Simulation summary

[r²SCAN] Si2Te3 (C2/c): formation energy = -0.1 eV per atom [expt.: Si2Te3 (P-31c): formation enthalpy -18.6 kcal/mol (298 K)]
[r²SCAN] KLiHgGe (P21/m): volume = 31 Å³ per atom
[r²SCAN] CoY2Se (Cmcm, orthorhombic): calculated band gap = 0.0 eV
[r²SCAN] Zr2SrN2S2 (Amm2, orthorhombic): formation energy = -2.0 eV per atom